Computed values

1. Pt-Al compound PtAl2 (Fm-3m), γ-line for a rigid shift of 1/2[1-10] on the (110) plane, between atomic planes 2.09 Å apart: r2SCAN slip vector magnitude 4.176 Å
2. wet-etch step in which HF in water breaks the Ge-Si bond of the SiGe cluster model Ge(SiH3)2F-SiH3, 3 further explicit waters, etchant at 1 mol/L, associative path: LC-ωPBE-D3(BJ)/SMD//B3LYP-D4 (remark: this method missed its lab check; the change with temperature is unreliable; ωB97M-V's barriers for Ge and SiGe are far above those from measured etch rates) log10 of the Eyring rate constant per bond (s⁻¹) at 80 °C and 1 M etchant -13.3
3. isolated neutral F–Au atom pair, lowest electronic state found, classical scattering by the repulsive part of the potential, by centre-of-mass energy: scalar-relativistic MP2 (remark: not checked against measurements) elastic momentum-transfer cross section Q_m at 100 eV 3.20 Å², elastic momentum-transfer cross section Q_m at 300 eV 1.98 Å², elastic momentum-transfer cross section Q_m at 1000 eV 1.04 Å², elastic momentum-transfer cross section Q_m at 3000 eV 0.511 Å²
4. the gas-phase dissociative electron attachment e⁻ + OsO2F2 → OsOF2⁻ + O: B2GP-PLYP-D3(BJ)//ωB97X-D3(BJ) (remark: not checked against measurements) thermochemical threshold at 0 K 2.68 eV